Simulation summary

crystal, space group, case, experimental value, theory, remark, result
BaGeOS2, P2_12_12_1, -, -, PBE, -, average volume per atom 27 Å^3/atom
Sr2Cr(BO3)2, C2/m, -, -, r2SCAN+rVV10, -, average volume per atom 12 Å^3/atom
LaSbOTe2, R-3m, -, -, r2SCAN+rVV10, -, average volume per atom 28 Å^3/atom
Ca2AuZnGe2, Pmc2_1, -, -, PBE, -, net spin moment 0.0 μ_B/atom
Zr2SnGeTe2, P4/nmm, -, -, r²SCAN, -, average volume per atom 23 Å^3/atom
CaSi(OH)6, R3, -, -, r2SCAN+rVV10, -, formation energy -1.8 eV/atom
Si2O3S, C2, -, -, rev-vdW-DF2, -, net spin moment 0.0 μ_B/atom
BiFe3O6, R3, -, -, r2SCAN linear response, -, magnon stiffness (linear response) 551 meV Å²
BaAgTiRuO6, Pmm2, -, -, r²SCAN, -, theoretical density 6.72 g/cc; E_hull (compound itself excluded from the hull) 83 meV per atom; cohesive energy 5.34 eV/atom
BaMgSi2O6, I4/m, -, -, HSE06, -, theoretical Eg^dir 5.62 eV
aluminum oxychloride, Pmmn, -, -, optB86b-vdW, -, theoretical difference between the minimum direct gap and the fundamental band gap of the freestanding monolayer 0.27 eV; ionisation energy of a free-standing layer 7.97 eV; vacuum potential step across an isolated monolayer 0.00 eV; theoretical Eg(monolayer) − Eg(bulk) 0.08 eV; net sheet magnetisation of a free-standing layer 0 μB per nm²
sodium tetrahydroxyborate, Pba2, -, NaH4BO4 (P-1): density = 1.91 g/cm³ (293 K), r2SCAN+rVV10, -, theoretical density 2.13 g/cc; E_hull (compound itself excluded from the hull) 19 meV per atom; cohesive energy 4.45 eV/atom
Mo2Si4O7(PO4)4, P-1, -, -, r2SCAN+U, -, max. atomic moment 0.44 μ_B; saturation magnetisation μ_0M_s 0.00 T; energy gain of the FM state over the most stable alternative spin configuration -2 meV per magnetic atom
ZnSO4, R-3, no spin, -, r²SCAN, -, theoretical band-gap energy 5.5 eV
Pb2IF3, Cmcm, -, -, r²SCAN, -, net spin moment 0.0 μ_B/atom
ScSn2NbO6, R3m, -, -, HSE06, -, theoretical Eg^dir 3.38 eV
CaCoO2, Fd-3m, -, -, r²SCAN, -, max. atomic moment 2.59 μ_B; saturation magnetisation μ_0M_s 0.77 T; energy gain of the FM state over the most stable alternative spin configuration 5 meV per magnetic atom
Cu3Cd4ThO12, Im-3, -, -, r²SCAN, -, average volume per atom 12 Å^3/atom
CsTaCl6, F-43m, -, -, HSE06, -, theoretical Eg^dir 3.98 eV
MnNiSn, F-43m, compare: mixture, -, RPBE, -, RPBE equilibrium volume 17.73 Å^3/atom; formation energy computed using the RPBE functional -0.090 eV/atom; largest magnetic moment on any atom in GGA-RPBE 3.56 μ_B
Lu2H2TeSe, Pmc2_1, -, -, r²SCAN, -, formation energy -1.4 eV/atom
KNbO3, P4mm, -, -, DD-r2SCANH with spin-orbit coupling, -, theoretical band-gap energy 3.6 eV
Mn4As2Te, R3m, -, -, r2SCAN+rVV10, -, average volume per atom 21 Å^3/atom
Ni3Si8O19, P1, -, -, r2SCAN+U, -, average volume per atom 14 Å^3/atom
LaSb3Se6, Pmc2_1, -, -, r2SCAN+D4, -, theoretical density 5.77 g/cc; E_hull (compound itself excluded from the hull) 34 meV per atom
MnHfF6, Fm-3m, -, -, r2SCAN+U+rVV10, -, formation energy -3.6 eV/atom
NaNi2H3S2O10, C2/m, -, -, r2SCAN+U, the magnetic order is undecided, net spin moment 0.2 μ_B/atom
thallium hexafluoroantimonate, R-3, -, -, G0W0 from r2SCAN (with r2SCAN's spin-orbit coupling added), -, "smallest direct bandgap in single-shot GW (G₀W₀) with spin–orbit effects 8.41 eV; theoretical Eg,dir − Eg (G0W0+SOC) 0.19 eV"
CoAs2O7, C2, -, -, r2SCAN+U, -, theoretical density 4.77 g/cc; E_hull (compound itself excluded from the hull) 189 meV per atom
NaBiO2, Cc, -, -, rev-vdW-DF2, -, theoretical density 7.05 g/cc; E_hull (compound itself excluded from the hull) 31 meV per atom
Ca4NiO5, R-3m, -, -, r2SCAN+U, -, average volume per atom 13 Å^3/atom
TiPbB, P63/mmc, no spin, -, r²SCAN, -, theoretical density 8.52 g/cc; cohesive energy 5.03 eV/atom; electronic density of states at the Fermi level N(EF) 0.60 per eV per atom